DFT results

monoclinic HfO₂ (P21/c) alloyed with Y and Nb at 6.25% and 6.25% of the metal sites, respectively, Hf₂₈Y₂Nb₂O₆₄ SQS supercell, one configuration, matched to the polar phase's (001) plane at +2% biaxial strain, own lowest-energy orientation
functional: r²SCAN+rVV10
mean Born effective charge on Y atoms: 3.96 e
mean Born effective charge on Hf atoms: 5.16 e
mean Born effective charge on Nb atoms: 6.17 e
mean Born effective charge on O atoms: -2.58 e

monoclinic (P21/c) ZrO2 with Y on 9.38% of the cation sites and V on 9.38% of the cation sites, stress-free, one quasi-random Zr26Y3V3O64 cell
functional: r²SCAN+rVV10
mean Born effective charge on Y atoms: 3.97 e
mean Born effective charge on Zr atoms: 5.37 e
mean Born effective charge on V atoms: 5.58 e
mean Born effective charge on O atoms: -2.63 e